Computed values

PbCd2Se3 (space group C2/c)
functional: HSE
remark: doubtful: it includes the strain energy of another functional's geometry
formation energy from the elements: -0.60 eV per atom

BeMg2Te5Zn2 (space group I-4m2)
functional: r²SCAN
formation energy from the elements: -0.71 eV per atom